tetragonal Ni2KTe2 in #139, NSP calculation | r2SCAN+rVV10 | density: 5.86 g/cm³ | cohesive energy: 3.59 eV/atom | states at Fermi level: 0.945 per eV per atom